* Rh₂Pt₃ in I4/mmm, no. 139, (110) face, 5.8 Å thick film: HSE06 density of states within about 0.2 eV of the Fermi level 1.002 states/eV per atom
* LaTaN₂O in P2₁/m, no. 11: HSE06 computed band gap 3.38 eV; vs experimental value: LaTaN2O (perovskite): optical gap = 2.0 eV (powder, 298 K, diffuse reflectance onset)
* silver dichromate in C2/m, no. 12, substitutional vanadium impurity at the Cr site, 1 out of 6: r2SCAN computed widest gap near the Fermi level 0.862 eV, computed gap between filled and empty levels 0.000 eV
* SrNiAgGe in P4/nmm, (100) surface, 4.0 Å film: PET-OMat-S (machine-learned potential) surface energy 0.70 J/m²
* LiRaFeF₆ in P312, no. 149, neutral F vacancy, calculated in a cell of 27 atoms: r2SCAN net spin moment of the cell 14 μB, largest spin moment on one atom 4.089 μB
* AgTl₂VCl₆, film, in (101̄0) orientation,, ~12 Å thick, indexed on the ordered crystal's axes, outermost Cl replaced by F: r2SCAN largest spin moment on one atom 1.555 μB
* NbW₃Se₆Te₂ in P3m1, no. 156, neutral Nb-on-Te antisite (site 1 of 2), calculated in a cell of 36 atoms: LDA density of states within about 0.4 eV of the Fermi level 0.372 states/eV per atom
* RbLiH₂Cl₄ in I222, no. 23: PBEsol lattice constant a 5.655 Å, lattice constant b 7.548 Å, lattice constant c 8.362 Å, density 2.198 g/cm³, mean distance to the nearest neighbour 1.887 Å, mean distance from Cl to its nearest neighbour 1.564 Å
* Cd2Zn3S2Se3 in Imm2, Sb substituting for Zn (next to 2 S and 2 Se), 1 in 9: PBEsol+D3(BJ) (remark: doubtful: the moment doesn't fit the electron count, so bands are partly filled on this k-mesh) net spin moment of the cell 0.816 μB, largest spin moment on one atom 0.186 μB
* Pd₃In in P6₃/mmc, no. 194, (0001) face, 11.3 Å thick film: HISS (remark: doubtful) density of states within about 0.2 eV of the Fermi level 0.229 states/eV per atom
* YPd₂Si in P6₃/mmc, no. 194, neutral Pd self-interstitial, calculated in a cell of 32 atoms: r2SCAN density of states within about 0.4 eV of the Fermi level 0.485 states/eV per atom
* K₂PbHgCl₆ in R3, no. 146, substitutional Ba impurity at the K site (site 2 of 2), 1 out of 6: DD-RSH-CAM computed gap between filled and empty levels 2.066 eV, net spin moment of the cell 1 μB, largest spin moment on one atom 0.447 μB
* Sc₄Rh₂CuZn in R3̄m, no. 166, neutral Zn vacancy, supercell size: 32 atoms, reference: pure elements: HSE06 (remark: doubtful: it includes the strain energy of another functional's geometry) formation energy 0.88 eV
* Ta₂VO₆ in P4₂/mnm, no. 136, substitutional Te impurity at the Ta site, 25% Te doping: HSE06 (remark: not the ground state) computed gap between filled and empty levels 1.250 eV, net spin moment of the cell 5 μB, largest spin moment on one atom 2.285 μB
* Nb₂AlC MAX phase, substitutional Fe impurity at the Al site, 12.5% Fe doping: HSE06 (remark: doubtful) net spin moment of the cell 3.478 μB
* MgZr3Ti2 in P4/mmm, (110) surface, 8.5 Å film: r2SCAN mean distance to the nearest neighbour 2.894 Å, distance between the film's outermost nuclei 6.500 Å, shortest distance between two atoms 2.833 Å
* Ti₅Zn₂Al in I4/mmm, no. 139, substitutional Nb impurity at the Ti site (next to 4 Al and 8 Ti), 1 out of 20: HSE06 substitution energy 0.08 eV
* KNaSmNbO₅ in P4/nmm, no. 129: PBEsol formation energy -2.63 eV per atom
* Au₂In in Cmc2₁, no. 36, (100) face, 8.8 Å thick film: PBEsol (remark: doubtful: the cells may differ in a second way, such as a distortion that only some of them made, so their differences needn't come from the stated change) surface energy 0.75 J/m²
* TlHCl₂ in P2₁/m, no. 11: rVV10 lowest optical phonon at the zone centre (negative if imaginary) 22.07 cm⁻¹
* palladium tetrafluoride in Cmce, no. 64: r²SCAN+D3(BJ)-ATM density of states within about 0.2 eV of the Fermi level 0.431 states/eV per atom
* dilead molybdate in C2/m, no. 12, substitutional W impurity at the Mo site, 25% W doping: HSE06 lattice constant a 14.34 Å, lattice constant b 5.871 Å, lattice constant c 7.460 Å, mean distance from the doped site to its 4 nearest neighbours 1.773 Å, change in volume per atom 0.234 %
* Y₃AuAl₃Si₂ in P31m, no. 157, neutral Al vacancy, calculated in a cell of 54 atoms: r2SCAN mean outward shift of the defect site's first shell of neighbours -0.008 Å, largest shift of a host atom 0.158 Å
* Zr4TiN5 in I4/m, (110) surface, 15.1 Å film: r2SCAN mean distance to the nearest neighbour 2.178 Å, distance between the film's outermost nuclei 14.01 Å, shortest distance between two atoms 2.085 Å